Computed values

At the r²SCAN+rVV10 level, C$_5$H$_6$OS (No. 14) shows a mean C Bader volume of 10.7 Å3, a mean H Bader volume of 6.5 Å3, a mean O Bader volume of 13.6 Å3 and a mean S Bader volume of 23.9 Å3. At the r²SCAN+U level, SnV$_3$O$_8$ (No. 1) shows a total magnetic moment per atom of 0.2 Bohr magnetons per atom.